Computed values

baddeleyite-type HfO₂, nearest-neighbor C_{O}–C_{O} pair; r2SCAN (remark: C_O–C_O(+6) may not be converged; a level of C_O–C_O may be missing); metastable (+7/+6) CTL above the VBM -0.58 eV; metastable (+6/+5) CTL above the VBM 1.99 eV